DFT results

crystal & symmetry & method & remark & energy of formation [eV per atom] \\
\hline
trigonal Sc3Pt2 & P-3m1 & rSCAN & - & -1.17 \\
Hg3GeSe4 & C2 & optPBE-vdW & doubtful: it relaxed to a cell whose proportions differ from the given one's by over 8% & -0.13 \\
orthorhombic Cu3Zn2Al & Cmmm & LDA & doubtful: it includes the strain energy of another functional's geometry & -0.15 \\
triclinic ZnIn3AsTe4 & P1 & SCAN+rVV10 & - & -0.37 \\
cubic Nb3Ni & Pm-3n & PET-OMat-S (machine-learned potential) & - & -0.07 \\
rhombohedral Cs2Na2HgAs2 & R-3m & r2SCAN+D3(BJ) & - & -0.48 \\
cubic Au3SbSe4 & P-43m & PET-MAD-S 1.6 (machine-learned potential) & - & 0.17 \\
rhombohedral ordered In1.5Al0.5NAs & R3m & PET-OMat-S (machine-learned potential) & - & 0.00 \\
HfCoGe & P4/nmm & MACE-MPA-0 (machine-learned potential) & - & -0.64 \\
monoclinic TiSn3S8 & P2/m & rVV10 & - & -0.69 \\
orthorhombic BaCu2GeSe4 & I222 & rev-vdW-DF2 & - & -0.68 \\
cubic Ge3As4 & P-43m & TPSS & - & 0.00 \\
Hf6ZrTiPd4 & I4mm & PET-MAD-S 1.6 (machine-learned potential) & - & -0.49 \\
monoclinic ordered Mg0.75Cd0.25S0.75Se0.25 & Cm & r²SCAN & - & -1.41 \\
tetragonal MgTiZn & P4/nmm & LDA & doubtful: it includes the strain energy of another functional's geometry & -0.09 \\
tetragonal In3Ga2AlSb6 & P-4m2 & TPSS & doubtful: it includes the strain energy of another functional's geometry & -0.08 \\
Na2SiTeO6 & R3 & LDA & doubtful: it includes the strain energy of another functional's geometry & -2.18 \\
orthorhombic SnPb3S3Se & Pmmm & mBEEF & - & -0.48 \\
tetragonal CaAlYZn & P4mm & PET-OMat-S (machine-learned potential) & - & -0.32 \\
orthorhombic TiAgZnGa & Pmmm & MS-B86bl & - & -0.24 \\
MgZnPbSnS4 & P2/m & MACE-MPA-0 (machine-learned potential) & - & -0.66 \\
orthorhombic Ru2NiAl3 & Cmmm & GGA-PBEsol & - & -0.71 \\
monoclinic Sb2OSe2 & C2/m & rVV10 & - & -0.63 \\
InAl2GaTeSe3 & Cm & r2SCAN+D3(BJ) & - & -0.65 \\
monoclinic WRe2S2Se4 & Cm & rVV10 & - & -0.35 \\
monoclinic Fr6H2Br3Cl & Cm & PET-MAD-S 1.6+D3(BJ) (machine-learned potential) & - & -1.41 \\
monoclinic InAl3N3As & Pm & HSE & - & -0.70 \\
SrSnO3 & R-3c & WC & - & -2.31 \\
triclinic Ra3Sr3S2O4 & P-1 & mBEEF & doubtful: it includes the strain energy of another functional's geometry & -2.50 \\
Ca2La2Ru & P4/mmm & mBEEF & - & -0.17 \\
monoclinic YSAt & P21/m & LDA & - & -1.83 \\
rhombohedral ordered Ga2Se0.5Te2.5 & R-3m & vdW-DF3-opt1 & doubtful: it relaxed to a cell whose proportions differ from the given one's by over 8% & -0.19 \\